r2SCAN ΔSCF on r2SCAN+rVV10 geometries run on bare Mo(110), surface Mo atom (bonded to 10 Mo, and to 2 C and N of the adsorbate; level with the adsorbate-free surface's top heavy atom) beside the adsorbed product of the step aniline → NHPh* + H* (aniline dissociates at a bond to H), coverage 0.89 per nm² (remark: its lab check passed, but had no case like this; the product may have lower forms) finished: Mo 3d5/2 BE (vs. EF, one-point calibration to experiment) = 227.77 eV, Mo 3d5/2 chemical shift referenced to the substrate's own Mo 3d5/2 line = -0.13 eV, initial-state contribution to the Mo 3d5/2 core-level shift relative to the substrate peak = -0.04 eV, core-hole screening contribution to the Mo 3d5/2 BE shift relative to the substrate signal = -0.09 eV